Simulation summary

[DFT (r2SCAN)] MnFe4SiB2 (C2/m, monoclinic): calculated band gap = 0.00 eV
[r2SCAN+rVV10] SrMgF4 (Cmc21): density ρ = 3.99 g/cm³, ΔE vs. competing phases = 16 meV per atom, E_coh per atom = 5.27 eV atom⁻¹; vs measured: SrMgF4 (Cmcm): density = 3.9 g/cm³ (X-ray density, X-ray powder diffraction)
[DFT (r2SCAN)] Zr4ON (I41md): surface energy γ of the lowest-energy face in its most stable termination = 1.92 J/m^2
[DFT (r2SCAN)] Rh2WO6 (P42/mnm, tetragonal), B interstitial (B(i)): binding energy of a single interstitial B atom = 0.82 eV, effective volume of one added boron atom = 9.6 Å³, change in total magnetic moment of the cell on adding one B atom = 2.58 Bohr magnetons